DFT results

r2SCAN gives orthorhombic sodium cadmium selenide (Na2CdSe2) (Ibam, no. 72) a magnetization M of 0.0 μB per atom. PBE predicts that tetragonal zirconium iridium aluminum boride (Zr2Ir5AlB2) (P4/mbm, no. 127) has a magnetization M of 0.0 μB per atom. r2SCAN gives rhombohedral Lu-Mg compound LuMg3 (R3m, no. 160) a magnetization M of 0.0 μB per atom. r2SCAN+U predicts that MnVF6 (Imma) has a magnetization M of 0.8 μB per atom. r2SCAN gives monoclinic MnBr3 (manganese(III) bromide) (C2/m, no. 12) a magnetization M of 0.0 μB per atom. r2SCAN+rVV10 predicts that MgMnVTe3 (P-6c2) has a magnetization M of 0.0 μB per atom. PBE predicts that tetragonal gadolinium magnesium germanide (Gd2MgGe2) (P4/mbm, no. 127) has a magnetization M of 0.0 μB per atom. r2SCAN predicts that monoclinic lanthanum zirconium sulfide (LaZr2S4) (P2/m, no. 10) has a magnetization M of 0.0 μB per atom. r2SCAN predicts that NaRh(CN)2 (Cm) has a magnetization M of 0.0 μB per atom. r2SCAN+rVV10 gives AgInGeSe4 (I-4) a magnetization M of 0.0 μB per atom. r2SCAN+U gives tetragonal CoF4 (cobalt(IV) fluoride) (I4/mmm, no. 139) (remark: the magnetic order is undecided) a magnetization M of 0.0 μB per atom. r2SCAN+rVV10 predicts that LuFeO3 (P63/mmc) has a magnetization M of 0.0 μB per atom. In the lab, LuFeO3 (orthoferrite, Pnma) shows a saturation moment per atom of 0.0108 μB (in a saturating field, weak ferromagnetic moment of canted antiferromagnet).